one-shot HSE06 on r2SCAN+rVV10 orbitals and geometries run on freestanding (001)-oriented film of θ-phase Al2O3 (C2/m, 6 cation layers thick), indexed to lattice parameters 11.8, 2.9 and 5.6 Å, clean slab with relaxed in-plane lattice vectors, areas of the bulk-truncated slab (remark: not checked against measurements) finished: energy of the crystal that it was cut from relative to the bulk α (corundum, R-3c) phase = 45.1 meV per cation